First-principles data

tetragonal MnPd5Au2 (space group I4/mmm) by r²SCAN => partial DOS of Mn 3d states at E_F per eV and Mn atom 0.078, partial DOS of Pd 4d states at E_F per eV and Pd atom 0.71, partial DOS of Au 5d states at E_F per eV and Au atom 0.10
SrPd12Si6 (space group R-3m) by r²SCAN => partial DOS of Sr 4d states at E_F per eV and Sr atom 0.74, partial DOS of Pd 4d states at E_F per eV and Pd atom 0.25, partial DOS of Si 3p states at E_F per eV and Si atom 0.49
cubic Y7Sc (space group Fm-3m) by r²SCAN => partial DOS of Y 4d states at E_F per eV and Y atom 1.12, partial DOS of Sc 3d states at E_F per eV and Sc atom 1.02
monoclinic YAg2Te3 (space group C2/m) by r2SCAN+rVV10 => partial DOS of Ag 4d states at E_F per eV and Ag atom 0.15, partial DOS of Y 4d states at E_F per eV and Y atom 0.21, partial DOS of Te 5s states at E_F per eV and Te atom 0.008, partial DOS of Te 5p states at E_F per eV and Te atom 0.68
monoclinic AgGa6Al5 (space group C2/m) by r²SCAN => partial DOS of Ag 4d states at E_F per eV and Ag atom 0.069, partial DOS of Ga 4s states at E_F per eV and Ga atom 0.092, partial DOS of Ga 4p states at E_F per eV and Ga atom 0.26, partial DOS of Al 3p states at E_F per eV and Al atom 0.17
monoclinic InZr5S8 (space group Cm) by r²SCAN => partial DOS of In 5s states at E_F per eV and In atom 0.029, partial DOS of In 5p states at E_F per eV and In atom 0.18, partial DOS of Zr 4d states at E_F per eV and Zr atom 1.14, partial DOS of S 3p states at E_F per eV and S atom 0.10
rhombohedral La4Zn3Sn (space group R-3m) by r²SCAN => partial DOS of La 5d states at E_F per eV and La atom 1.53, partial DOS of La 4f states at E_F per eV and La atom 0.14, partial DOS of Zn 3d states at E_F per eV and Zn atom 0.017, partial DOS of Sn 5s states at E_F per eV and Sn atom 0.038, partial DOS of Sn 5p states at E_F per eV and Sn atom 0.35
monoclinic RbNiUS4 (space group P21/m) by r²SCAN => partial DOS of Ni 3d states at E_F per eV and Ni atom 0.26, partial DOS of U 6d states at E_F per eV and U atom 0.037, partial DOS of U 5f states at E_F per eV and U atom 0.89, partial DOS of S 3p states at E_F per eV and S atom 0.084
hexagonal MgNb3Se6 (space group P6322) by r²SCAN => partial DOS of Nb 4d states at E_F per eV and Nb atom 0.98, partial DOS of Se 4p states at E_F per eV and Se atom 0.10
CaScZn4 (space group F-43m) by r²SCAN => partial DOS of Ca 3d states at E_F per eV and Ca atom 0.49, partial DOS of Sc 3d states at E_F per eV and Sc atom 1.08, partial DOS of Zn 3d states at E_F per eV and Zn atom 0.010
ZrPdAl (space group P63/mmc) by r²SCAN => partial DOS of Zr 4d states at E_F per eV and Zr atom 0.84, partial DOS of Pd 4d states at E_F per eV and Pd atom 0.23, partial DOS of Al 3p states at E_F per eV and Al atom 0.36
hexagonal BaAuSb (space group P63/mmc) by r2SCAN+rVV10 => partial DOS of Ba 5d states at E_F per eV and Ba atom 0.013, partial DOS of Au 5d states at E_F per eV and Au atom 0.012, partial DOS of Sb 5s states at E_F per eV and Sb atom 0.004, partial DOS of Sb 5p states at E_F per eV and Sb atom 0.048
tetragonal Mn2CoNi2PtAl2 (space group P-4m2) by r²SCAN => partial DOS of Mn 3d states at E_F per eV and Mn atom 0.18, partial DOS of Co 3d states at E_F per eV and Co atom 0.13, partial DOS of Ni 3d states at E_F per eV and Ni atom 0.27, partial DOS of Pt 5d states at E_F per eV and Pt atom 0.21, partial DOS of Al 3p states at E_F per eV and Al atom 0.23
SrRuRhB2 (space group I-4m2) by r²SCAN => partial DOS of Sr 4d states at E_F per eV and Sr atom 0.30, partial DOS of Ru 4d states at E_F per eV and Ru atom 0.47, partial DOS of Rh 4d states at E_F per eV and Rh atom 0.29, partial DOS of B 2p states at E_F per eV and B atom 0.22
monoclinic Fe2Pd8Pt (space group C2/m) by r²SCAN => partial DOS of Fe 3d states at E_F per eV and Fe atom 0.54, partial DOS of Pd 4d states at E_F per eV and Pd atom 0.48, partial DOS of Pt 5d states at E_F per eV and Pt atom 0.73
Pd2Al13 (space group P-1) by r²SCAN => partial DOS of Pd 4d states at E_F per eV and Pd atom 0.21, partial DOS of Al 3p states at E_F per eV and Al atom 0.23